| Crystal | System | Functional | Remark | Shortest Al–N bond length [Å] | Distance from Al to its farthest bonded N neighbor [Å] | Al(surface)-O(adsorbate) bond distance [Å] |
|---|---|---|---|---|---|---|
| bare AlN(10-10) | surface Al atom (bonded to 3 N, and to O of the adsorbate; 0.1 Å above the adsorbate-free surface's top heavy atom; one of 2 alike) beside reacted acetylacetone (enol) (split into C5H7O2 (on Al and N) and H (on N)), coverage 1.08 per nm² | r2SCAN+rVV10 | other products may be lower | 1.88 | 1.90 | 1.75 |